Calculated properties

tetragonal Sn3Y (space group I4/mmm); optB88-vdW; density of states within about 0.4 eV of the Fermi level 0.466 states/eV per atom
Hg3Zn5S6Se2 (space group P3m1), +0.8% biaxial strain in the (0001) plane; r2SCAN; computed smallest direct gap 0.259 eV
orthorhombic In3AgAu3Sb2 (space group C222); PBEsol; density of states within about 0.4 eV of the Fermi level 0.346 states/eV per atom; energy relative to the I-4m2 order 1.297 meV/atom
trigonal TiP2O6F2 (space group P-3); HSE06+D3; volume 13 Å³ per atom
rhombohedral Fe8VHf3 (space group R3m); r2SCAN (remark: doubtful); density of states within about 0.4 eV of the Fermi level 0.659 states/eV per atom; spin polarisation near the Fermi level -27.02 %; largest spin moment on one atom 2.497 μB
Ge2Bi2S5, two-dimensional crystal; LDA; ionization energy 6.0 eV
tetragonal ordered In0.5Ga0.5Sb (space group P-4m2); OFR2; density of states within about 0.2 eV of the Fermi level 0.384 states/eV per atom; mean Fermi velocity 10.17 10⁵ m/s
RuCo2Ir2ZnGa2 (space group P4mm); HISS; magnetic moment 0.7 μB per atom